Simulation summary

compound & space group & method & remark & m$_e$* [mₑ] \\
\hline
CsMgN3O6 & R3 & r2SCAN+D4 & doubtful & 3.99 \\
CdBe2S2Se & C222 & PBEsol & - & 0.28 \\
ordered Sn$_{0.25}$Si$_{0.75}$O$_2$ & Pmmm & mBJ & - & 0.40 \\
BaSrZnF$_6$ & Imm2 & GAM & - & 0.55 \\
Ca3STe2 & I4/mmm & PBEsol & doubtful & 0.34 \\
CdZn$_3$Se$_2$Te$_2$ & Pm & r²SCAN & - & 0.12 \\
Sr$_2$TaNO$_3$ & Cmcm & LDA & doubtful & 0.27 \\
AuCdI3 & C2/m & rVV10 & - & 0.15 \\
Sr$_3$PBr$_3$ & Pm$\bar{3}$m & HSE06 & - & 0.41 \\
AlGa3CO4 & Cc & r2SCAN+D4 & - & 0.32 \\
Ba$_3$SiS$_5$ & I4/mcm & PBEsol & - & 1.29 \\
Ba$_2$ZnO$_2$ClBr & I4mm & LDA & - & 0.34 \\
Sr$_2$Si$_2$AsP$_3$ & C2 & HSE06 & doubtful & 0.41 \\
Al$_4$N$_3$P & Pm & r²SCAN & - & 0.27 \\
Ca$_2$ScTaO$_6$ & P4/mmm & r2SCAN+D3(BJ)-ATM & - & 0.61 \\
MgZnSeTe & R3m & PBEsol+D3 & - & 0.12 \\